DFT results

LAK gives TaFeCaPbO6 (F-43m) a density of states within about 0.2 eV of the Fermi energy of 0.604 states/eV per atom, a spin polarization around the Fermi energy of -42.51 % and a maximum spin magnetic moment on a single atom of 2.007 μ_B.

PET-OMat-S (machine-learned potential) predicts that ordered In0.25Al0.75N (P3m1) (-3.6% uniaxial strain parallel to [0001]) has a lowest zone-center optical phonon frequency (negative if imaginary) of 99.10 1/cm.

DFT (PBE) predicts that RuTiW2O8 (P2/m) has a density of states within about 0.4 eV of the Fermi energy of 0.452 states/eV per atom.

MS2 gives a 2D sheet of MoW2S4Se2 (in-plane strain: +4%, biaxial) (remark: doubtful) an ionization potential of 5.81 eV.

PET-OMAD-S (machine-learned potential) gives Ti2CSn MAX phase (P63/mmc) a formation energy of -0.83 eV/atom.

HSE06@PBE predicts that dolomite-type MgCdC2O6 (R-3) (+1.8% shear strain between [1-100] and [0001]) has a calculated min. direct gap of 6.089 eV.

In experiments on MoN (hexagonal), the density is 9.18 g/cm³ (theoretical density). DFT (r2SCAN) predicts that NiAs-type molybdenum mononitride has a unit-cell parameter a of 2.853 Å, a lattice parameter c of 5.675 Å, a calculated density of 9.125 g cm⁻³, a ⟨dNN⟩ of 2.174 Å, a shortest center-to-vertex distance in the N coordination polyhedron of 2.174 Å and a distance from N to its farthest first-shell neighbor of 2.174 Å.

PET-OMAD-S (machine-learned potential) predicts that Cu3Sr2O5 (Immm) (-2% equibiaxial strain in (100)) has an average volume per atom of 11.9 Å³/atom.